Calculated properties

Crystal & Symmetry & Method & Result \\
\hline
Mg2CdHgZnS5 & Cm, #8 & GGA-PBEsol & bulk modulus 62 GPa \\
In6AlAs7 & R3m, #160 & PET-OMat-S (machine-learned potential) & elastic constant C44 23.63 GPa; Poisson's ratio (Hill average) 0.271; Vickers hardness (empirical estimate) 4.069 GPa; longitudinal speed of sound in a polycrystal 4.094 km/s; transverse speed of sound in a polycrystal 2.294 km/s; elastic Debye temperature 248.2 K \\